Simulation summary

Calculations on MnO₁₂Si₃V₂Y₂ (I4₁/acd, #142) with r2SCAN+U yield a largest atomic moment of 4.42 μB, a magnetisation of 0.00 T and a lead of parallel spins over the best other order of -9.9 meV per magnetic atom. Calculations on Fe₂TcTl (I4/mmm, #139) with r2SCAN yield a formation energy of 0.2 eV/atom. In experiments on MoO3 (Pnma), the ionisation energy is 9.5 eV. Calculations on the MoO₃ (101̄0) surface (P6₃cm, #185) with r2SCAN yield an ionization energy of 8.5 eV. With r2SCAN+U, we obtain for Al₃O₆V (P1̄, #2) an energy above competing phases of 23 meV/atom. Calculations on Cs₄F₈KO₄VW (Pmm2, #25) with r2SCAN yield a bulk modulus of 26 GPa. With r2SCAN+rVV10, we obtain for a neutral missing Ge atom in As₂Be₂Ge₂SnTe (P4̄m2, #115) a change of the net moment by a vacancy of 0.00 μB. With r2SCAN, we obtain for the (100) surface of Sc17Ti4Ta4C21 (P-1) a surface energy of 2.0 J/m2. With r2SCAN+rVV10, we obtain for CdP₂Si (Pna2₁, #33) a net magnetic moment of 0.0 μB/atom. Calculations on KO₃Ru (Pm3̄m, #221) with r2SCAN yield a density of 5.35 g/cm³, an energy above competing phases of 69 meV/atom and a cohesive energy of 4.50 eV/atom. With B3LYP, we obtain for Bi₂O₇Si₂ (C2/m, #12) a volume of 14 Å³/atom. With r2SCAN, we obtain for InTe (Fm-3m) a net magnetic moment of 0.0 μB/atom. With r2SCAN, we obtain for the B₂Ba₃O₁₂Ti₃ (101̄1) surface (P6̄2m, #189) a surface energy of 0.9 J/m2. Calculations on BiLa₅S₉ (Cmc2₁, #36) with r2SCAN+rVV10 yield a formation energy of -2.2 eV/atom. With r2SCAN, we obtain for B₈Be₆Mo₆W (P6₃/m, #176) (remark: with spin-orbit coupling) an energy above competing phases of 33 meV/atom. With r2SCANh, we obtain for CaZnO2 (Pnma) a formation energy of -2.4 eV/atom. With r2SCAN+rVV10, we obtain for In₄Se₃ (R3̄m, #166) a net magnetic moment of 0.0 μB/atom.